According to DFT (LDA), tetragonal (P42/nmc) HfO2 with Si on 6.25% of the cation sites (clamped to the polar phase's (111) plane at -1% biaxial strain, in its own lowest orientation, one quasi-random Hf30Si2O64 cell) (remark: not checked against measurements; the tetragonal cell is distorted, and is tetragonal only on average) has a computed bandgap (counting any defect levels) of 4.49 eV.

At the DFT-PBEsol level, tetragonal (P42/nmc) Hf0.5Zr0.5O2:Mg with Mg at a cation-site fraction of 6.25% and compensating V_O at an O-site fraction of 3.12% (0% biaxial strain relative to the polar phase's (001) plane, lowest-energy orientation for this phase, one Hf15Zr15Mg2O62 SQS cell) (remark: not checked against measurements; the tetragonal cell is distorted, and is tetragonal only on average) shows a computed bandgap (counting any defect levels) of 4.11 eV.

At the r²SCAN+rVV10 level, zinc blende AlN with Yb on 25% of the cation sites (stress-free, one quasi-random Al36Yb12N48 cell) (remark: the same calculation in HSE06 missed its lab check; 4f levels left out) shows a computed bandgap (counting any defect levels) of 3.32 eV.

At the DFT (LDA) level, orthorhombic antipolar ZrO2 (space group No. 61, Pbca) containing titanium on 9.38% of its cation sites (zero stress, one Zr29Ti3O64 special quasirandom structure (SQS)) (remark: not checked against measurements) shows a computed bandgap (counting any defect levels) of 3.01 eV.

At the DFT (r2SCAN) level, ZrO2 with the monoclinic P21/c structure, Gd acceptors on 6.25% of the cation sublattice, O-site vacancies (1.56%) providing charge compensation (-3% biaxial strain relative to the polar phase's (001) plane, lowest-energy orientation for this phase, one Zr30Gd2O63 SQS cell) (remark: not checked against measurements; the monoclinic phase is strongly distorted; 4f levels left out) shows a computed bandgap (counting any defect levels) of 4.13 eV.

At the DFT-PBEsol level, antipolar orthorhombic (Pbca) Hf0.5Zr0.5O2 with In on 18.8% of the cation sites and compensating vacancies on 4.69% of the O sites (stress-free, one quasi-random Hf13Zr13In6O61 cell) (remark: not checked against measurements) shows a computed bandgap (counting any defect levels) of 2.77 eV.

According to HSE06 on r²SCAN+rVV10 geometries, bilayer HfS2 stacked AbC AcB with one layer rotated in plane by 180° (ε_biaxial = +2%, registry given bottom first, anions in caps) (remark: not checked against measurements) has a computed bandgap of 2.29 eV.

According to DFT (r2SCAN), polar orthorhombic (Pca21) Hf0.5Zr0.5O2 with Gd on 6.25% of the cation sites, Sc on 6.25% of the cation sites and compensating vacancies on 3.12% of the O sites (stress-free, one quasi-random Hf14Zr14Gd2Sc2O62 cell) (remark: not checked against measurements; the polar phase is strongly distorted; 4f levels left out) has a computed bandgap (counting any defect levels) of 4.33 eV.

According to r²SCAN+rVV10, the (31-40)-oriented 180° domain wall in ZnO with the wurtzite structure (IDB*-type boundary kinked every 3½ cells, advancing by displacement of its kinks) (remark: not checked against measurements; small changes of the gap are unreliable) has a computed bandgap (of a single domain, on the supercell's k-mesh) of 1.21 eV, a computed bandgap (with the walls, on the supercell's k-mesh) of 1.21 eV, a VBM shift relative to a single domain of 0.03 eV and a conduction band minimum relative to that of a single domain of 0.03 eV.

At the HSE06 on r²SCAN+rVV10 geometries level, the (21-30)-oriented 180° domain wall in MgTe with the wurtzite structure (IDB*-type boundary kinked every 2½ cells, advancing by displacement of its kinks) (remark: not checked against measurements; small changes of the gap are unreliable) shows a computed bandgap (of a single domain, on the supercell's k-mesh) of 3.32 eV, a computed bandgap (with the walls, on the supercell's k-mesh) of 3.27 eV, a VBM shift relative to a single domain of 0.07 eV and a conduction band minimum relative to that of a single domain of 0.02 eV.

According to r²SCAN+rVV10, the 180° domain wall on (21-30) in wurtzite GaN (an IDB* with a kink every 2½ cells, whose step moves those kinks) (remark: not checked against measurements; small changes of the gap are unreliable) has a computed bandgap (of a single domain, on the supercell's k-mesh) of 2.37 eV, a computed bandgap (with the walls, on the supercell's k-mesh) of 2.38 eV, a VBM shift relative to a single domain of 0.02 eV and a conduction band minimum relative to that of a single domain of 0.03 eV.

At the HSE06 on r²SCAN+rVV10 geometries level, polar orthorhombic (Pca21) Hf0.5Zr0.5O2 with Al on 3.12% of the cation sites and F on 1.56% of the anion sites (stress-free, one quasi-random Zr16Hf15AlO63F cell, lowest unconstrained path found for polarization reversal in 32 formula units) shows a computed bandgap (at the transition state) of 5.93 eV.

According to HSE06 on r²SCAN+rVV10 geometries, Zn-Hf codoped zincblende AlN with 25% and 25% of the cations replaced, respectively (zero stress, one Al24Zn12Hf12N48 special quasirandom structure (SQS)) (remark: this method missed its lab check) has a computed bandgap (counting any defect levels) of 2.37 eV.

At the r²SCAN+rVV10 level, t-phase ZrO2 (space group P42/nmc) with 6.25 cation% Y and 6.25 cation% Nb (-2% biaxial strain relative to the polar phase's (001) plane, lowest-energy orientation for this phase, one Zr28Y2Nb2O64 SQS cell) (remark: not checked against measurements) shows a computed bandgap (counting any defect levels) of 3.72 eV.

According to HSE06 on r²SCAN+rVV10 geometries, Pca2₁ ZrO2 with 6.25% Si on the cation sites ((001)-oriented film at -2% epitaxial strain, biaxial, one Zr30Si2O64 special quasirandom structure, uniform switching through the t-phase) has a computed bandgap (at the transition state) of 5.55 eV.

According to HSE06 on r²SCAN+rVV10 geometries, cation–anion co-doped tetragonal ZrO2 (P42/nmc) with Gd on 6.25% of cation sites and F on 3.12% of anion sites (zero stress, one Zr30Gd2O62F2 special quasirandom structure (SQS)) (remark: not checked against measurements; 4f levels left out) has a computed bandgap (counting any defect levels) of 5.72 eV.

At the DFT (r2SCAN) level, tetragonal (P42/nmc) Hf0.5Zr0.5O2:La with La at a cation-site fraction of 6.25% and compensating V_O at an O-site fraction of 1.56% (zero stress, one Hf15Zr15La2O63 special quasirandom structure (SQS)) (remark: not checked against measurements; the tetragonal cell is distorted, and is tetragonal only on average) shows a computed bandgap (counting any defect levels) of 4.53 eV.

At the HSE06 on r²SCAN+rVV10 geometries level, tetragonal (P42/nmc) HfO2:Y with Y at a cation-site fraction of 6.25% and compensating V_O at an O-site fraction of 1.56% (-1% biaxial strain relative to the polar phase's (001) plane, lowest-energy orientation for this phase, one Hf30Y2O63 SQS cell) (remark: not checked against measurements) shows a computed bandgap (counting any defect levels) of 6.03 eV.

At the DFT (r2SCAN) level, Zn-doped rocksalt AlN with 18.8% cation substitution and charge-compensating vacancies on 6.25% of the nitrogen sites (zero stress, one Al39Zn9N45 special quasirandom structure (SQS)) (remark: the same calculation in HSE06 missed its lab check) shows a computed bandgap (counting any defect levels) of 2.10 eV.

At the DFT (r2SCAN) level, orthorhombic Pca2₁ HfO2 ((101) film, equibiaxial strain +1% (tensile positive)) (remark: not checked against measurements) shows a computed bandgap of 4.95 eV.

According to DFT (LDA), Pca2₁ HfO2 with 12.5% Ce on the cation sites ((111) layer biaxially strained by -2%, one Hf28Ce4O64 quasirandom cell, no configurational averaging) (remark: not checked against measurements) has a computed bandgap (counting any defect levels) of 2.16 eV.

According to HSE06 on r²SCAN+rVV10 geometries, wurtzite-structure AlN with 33.3% of its cation sites occupied by Lu ((0001) film, biaxial strain ε = +3%, one Al32Lu16N48 quasirandom cell, lowest-lying unconstrained +P to −P path found, 48 f.u.) has a computed bandgap (at the transition state) of 3.58 eV.

According to DFT (LDA), Pca2₁ Hf0.5Zr0.5O2 with 6.25% Sc on cation sites, compensated by vacancies on 1.56% of O sites ((111) layer biaxially strained by +3%, one Hf15Zr15Sc2O63 quasirandom cell, no configurational averaging) (remark: not checked against measurements) has a computed bandgap (counting any defect levels) of 3.54 eV.

According to HSE06 on r²SCAN+rVV10 geometries, Pca2₁ ZrO2 with 6.25% Sb on cation sites, compensated by vacancies on 1.56% of O sites (zero stress, one Zr30Sb2O63 special quasirandom structure (SQS)) (remark: not checked against measurements) has a computed bandgap (counting any defect levels) of 3.25 eV.

According to HSE06 on r²SCAN+rVV10 geometries, polar orthorhombic (Pca21) HfO2 with Ti on 25% of the cation sites (stress-free, one quasi-random Hf24Ti8O64 cell, uniform polarization reversal through the tetragonal structure) (remark: the tetragonal structure is no minimum here, so the path may pass by others) has a computed bandgap (at the transition state) of 4.52 eV.

At the DFT (r2SCAN) level, wurtzite AlN with 4.17% Mg and 4.17% Ti on the cation sublattice (zero stress, one Al44Mg2Ti2N48 special quasirandom structure (SQS)) (remark: the same calculation in HSE06 missed its lab check) shows a computed bandgap (counting any defect levels) of 3.31 eV.

At the HSE06 on r²SCAN+rVV10 geometries level, yttrium-doped zinc blende Al0.75Sc0.25N, 16.7 at.% on the cation sublattice (zero stress, one Al28Sc12Y8N48 special quasirandom structure (SQS)) (remark: this method missed its lab check) shows a computed bandgap (counting any defect levels) of 3.70 eV.

At the HSE06 on r²SCAN+rVV10 geometries level, rutile TiO2 with 4 Mg for Ti and 8 Ta for Ti in 12 formula units (lowest arrangement found, stress-free, space group P42/mnm) (remark: not checked against measurements) shows a computed bandgap of 4.43 eV.

At the HSE06 on r²SCAN+rVV10 geometries level, Mg/Ti co-substituted AlN in the layered hexagonal phase, kept flat, with cation-site fractions of 16.7% and 16.7%, respectively (zero stress, one Al32Mg8Ti8N48 special quasirandom structure (SQS)) (remark: this method missed its lab check) shows a computed bandgap (counting any defect levels) of 1.68 eV.

According to HSE06 on r²SCAN+rVV10 geometries, wurtzite-structure Ga0.75Sc0.25N with 4.17% of its cation sites occupied by Lu (zero stress, one Ga34Sc12Lu2N48 special quasirandom structure (SQS)) (remark: this method missed its lab check) has a computed bandgap (counting any defect levels) of 3.64 eV.

At the hybrid DFT (HSE06) level, wurtzite AlN with 16.7% Mg and 16.7% Sn on the cation sublattice (zero stress, one Al32Mg8Sn8N48 special quasirandom structure (SQS)) (remark: this method missed its lab check) shows a computed bandgap (counting any defect levels) of 2.77 eV.

At the HSE06 on r²SCAN+rVV10 geometries level, polar orthorhombic (Pca21) Hf0.5Zr0.5O2 with Ti on 6.25% of the cation sites ((111) film at +3% biaxial strain, one quasi-random Hf15Zr15Ti2O64 cell, uniform polarization reversal through the tetragonal structure) shows a computed bandgap (at the transition state) of 4.79 eV.